[PET-OMat-S (machine-learned potential)] CaLaNi4Ge2 (space group P-6m2), (11-20) surface, 4.1 Å film: surface energy γ = 1.17 J m⁻²
[vdW-DF3-opt2] rhombohedral Cs₅AuAs₂ (space group #166), (11-20) surface plane, 15.3 Å film (remark: doubtful: it includes the strain energy of another functional's geometry): surface energy γ = 0.34 J m⁻²
[r²SCAN] trigonal Fe₂Al (space group #164), (0001) surface plane, 7.6 Å film: surface energy γ = 2.70 J m⁻²
[HSE06] monoclinic Ag₃Al₇ (space group #12), (110) surface plane, 5.8 Å film (remark: doubtful: it includes the strain energy of another functional's geometry): surface energy γ = 0.74 J m⁻²